Calculated properties

1. ReWMoO9 (P2/m): PBE (remark: doubtful: the cell and its end members may not have kept one structure) enthalpy of mixing ΔH_mix from the Cmmm end members W2MoO9 and Re2MoO9 -9.845 meV atom⁻¹